DFT results

formula, system, functional, remark, initial-state ⟨E_B(defect) − E_B(no defect)⟩ for the O 1s level of the same atoms [eV]
amorphous Ga2O3, "15 non-hydroxyl O atoms (those within 4 Å of the defect) at interstitial H (charge +1; as a hydroxyl; nearest metals Ga at 2.4 Å, Ga at 2.7 Å, Ga at 3.1 Å, Ga at 3.3 Å and Ga at 3.3 Å)", DFT (r2SCAN), "not checked against measurements; a learned potential made the glass; without the cell's charged background, about 0.2 eV higher per unit of positive charge", 0.11